Simulation summary

NaP2N3F2 in P3
functional: hybrid DFT (HSE06)
calculated band gap: 6.04 eV

GdCmO3 in P3m1
functional: hybrid DFT (HSE06)
calculated band gap: 4.96 eV

RbEuCl3 in Pnma
functional: hybrid DFT (HSE06)
calculated band gap: 3.28 eV

defect chalcopyrite ZnAl2Te4
functional: hybrid DFT (HSE06)
calculated band gap: 2.44 eV

Pd2CuSn in Fm-3m
functional: DFT (r2SCAN)
calculated band gap: 0.00 eV

Ba2IrH5 in I4mm
functional: DFT (PBE)
calculated band gap: 0.38 eV

NiAs-type NiPo
functional: DFT (r2SCAN)
calculated band gap: 0.00 eV

RbRh2Ge2 in I4/mmm
functional: DFT (r2SCAN)
calculated band gap: 0.00 eV

CsSc(SH)4 in C2/m
functional: hybrid DFT (HSE06)
calculated band gap: 2.80 eV

LiAsO3 in R3c
functional: r2SCANh
calculated band gap: 3.32 eV

AlCr3O6 in P2
functional: r2SCAN+U
calculated band gap: 3.14 eV

SrZn2SbAs in P3m1
functional: hybrid DFT (HSE06)
calculated band gap: 0.14 eV

Cs2NiI4 in P4/mmm
functional: r2SCAN+rVV10
calculated band gap: 0.70 eV

Ag3PSe4 in Pmn2_1
functional: r2SCAN+rVV10
calculated band gap: 0.83 eV

SrAg2GeSe4 in I222
functional: HSEsol
calculated band gap: 0.67 eV

YMnRh in Imma
functional: DFT (r2SCAN)
calculated band gap: 0.00 eV